{"compound": "tetragonal Al3As2Sb", "space_group": "I-4m2", "method": "MS2", "hole mass (harmonic mean over directions) [m_e]": 0.266}
{"compound": "monoclinic Br3I3Mg2Pb", "space_group": "Pm", "method": "TPSS", "hole mass (harmonic mean over directions) [m_e]": 1.440}